Calculated properties

HSE06 predicts that an orthorhombic Ag2CdGeSe2Te2(110) slab [Fmm2] (6.1 Å thick layer) has an E_vac − E_CBM of 4.03 eV. r2SCAN gives the (010) surface of Cu2ZnSiS3Te [Cm] (7.5 Å film) an E_vac − E_CBM of 3.63 eV. HSE06 predicts that the (11-20) surface of HgZnS2 [R3m] (5.9 Å film) has an E_vac − E_CBM of 3.92 eV. HSEsol predicts that the (11-20) surface of Ga2AlB2As5 [R3m] (7.5 Å film) has an E_vac − E_CBM of 4.13 eV. HISS predicts that a cubic Cs2MnBr6(110) slab [Fm-3m] (11.2 Å thick layer) has an E_vac − E_CBM of 6.05 eV. r2SCAN gives a rhombohedral ordered Cd0.2Zn0.8Se0.8Te0.2(11-20) slab [R3m] (8.2 Å thick layer) an E_vac − E_CBM of 3.68 eV. PBEsol predicts that an anatase-type zirconia(110) slab [I41/amd] (4.2 Å thick layer) has an E_vac − E_CBM of 2.56 eV. In the lab, ZrO2 (phase not stated) shows an electron affinity of 2.4 eV. PBEsol predicts that a hexagonal FrLuS2(11-20) slab [P63/mmc] (6.0 Å thick layer) has an E_vac − E_CBM of 2.04 eV. PBEsol gives a monoclinic LiMnF4(010) slab [P21/c] (7.0 Å thick layer) an E_vac − E_CBM of 5.58 eV. PBEsol predicts that a monoclinic ordered Ga2Se1.5Te1.5(010) slab [Cm] (4.0 Å thick layer) has an E_vac − E_CBM of 3.90 eV. N12-SX gives a rhombohedral ordered Cd0.5Zn0.5S0.75Te0.25(11-20) slab [R3m] (4.0 Å thick layer) an E_vac − E_CBM of 2.90 eV. r2SCAN gives a (110)-oriented surface of orthorhombic Li2SiO3 (lithium metasilicate) [Cmc21] (14.0 Å thick layer) an E_vac − E_CBM of 1.06 eV. HISS+SOC predicts that a monoclinic ordered Ga1.5Al0.5NAs(010) slab [Cm] (7.1 Å thick layer) (remark: doubtful: this k-mesh is coarse for a metal) has an E_vac − E_CBM of 3.72 eV. PBEsol gives the (100) surface of TlSe-type InGaTe2 [I4/mcm] (4.1 Å film) an E_vac − E_CBM of 4.46 eV. SG4 predicts that a tetragonal ordered Mg0.2Hg0.8S0.2Te0.8(100) slab [I-4m2] (9.1 Å thick layer) has an E_vac − E_CBM of 4.37 eV. HSE12s gives a monoclinic MgSnFeF6(100) slab [C2] (10.5 Å thick layer) an E_vac − E_CBM of 1.85 eV. rMS-RPBEl predicts that the (001) surface of K2Na2ThO4 [C2/m] (21.3 Å film) has an E_vac − E_CBM of 0.79 eV. r2SCAN predicts that the (110) surface of CaPtP [Pmc21] (11.5 Å film) has an E_vac − E_CBM of 3.46 eV. sX-LDA predicts that a tetragonal MgCuP(001) slab [P4/nmm] (12.2 Å thick layer) has an E_vac − E_CBM of 3.08 eV. rVV10 gives a two-dimensional crystal of monoclinic Ga6Se5S [Cm] (2 layers thick) (remark: doubtful) an E_vac − E_CBM of 4.58 eV. HSEsol predicts that the (100) surface of Ba2HgSb2 [Cmc21] (4.9 Å film) has an E_vac − E_CBM of 1.47 eV. r2SCAN+SOC predicts that an orthorhombic BaInP(100) slab [Pnma] (3.8 Å thick layer) has an E_vac − E_CBM of 2.61 eV. HSE06 gives a neutral S vacancy (V(S)) (next to 1 As and 2 In) in a sheet of InAsS3 (20-atom simulation cell) (remark: doubtful) an E_vac − E_CBM of 4.40 eV. PBEsol gives an orthorhombic CrAsTe(100) slab [Pca21] (6.3 Å thick layer) an E_vac − E_CBM of 4.56 eV. HSE06 predicts that a monoclinic Mg2V3O8(100) slab [C2/m] (9.8 Å thick layer) (remark: doubtful: the cell isn't fully relaxed) has an E_vac − E_CBM of 2.27 eV. HSE06 gives a rhombohedral Rb2AuCl(10-10) slab [R-3m] (8.1 Å thick layer) an E_vac − E_CBM of 2.02 eV. HSE06 gives an orthorhombic ordered Ge0.5Si0.5O2(010) slab [Cmmm] (15.3 Å thick layer) an E_vac − E_CBM of 4.50 eV. HSE06+D3 predicts that a two-dimensional crystal of monoclinic Cu2ZrS3 [P21/m] (3 layers thick) has an E_vac − E_CBM of 4.50 eV. HISS gives a two-dimensional crystal of orthorhombic ScTeI [Pmmn] (1 ML) an E_vac − E_CBM of 3.98 eV. r2SCAN+D3(BJ)-ATM gives a monoclinic Ga4Al2AsSb5(100) slab [C2] (12.8 Å thick layer) an E_vac − E_CBM of 4.17 eV. r2SCAN+rVV10 gives the (100) surface of CaCu2GeS4 [I-42m] (5.8 Å film) an E_vac − E_CBM of 3.66 eV. r2SCAN gives an orthorhombic ordered Cd0.75Zn0.25S0.5Se0.5(010) slab [Amm2] (10.5 Å thick layer) an E_vac − E_CBM of 3.72 eV.